Computed values

We ran r²SCAN+rVV10 on a surface Ge atom (bonded to F and 5 O; 1.7 Å below the surface's top heavy atom; one of 6 alike) of fluorinated (110) face of rutile-phase GeO₂ carrying 5.6 terminal and 5.6 bridging fluorine atoms per square nanometer and found that its Ge-F bond distance is 1.72 angstrom, its minimum Ge–O bond length is 1.91 angstrom and its longest Ge-O bond distance is 1.97 angstrom.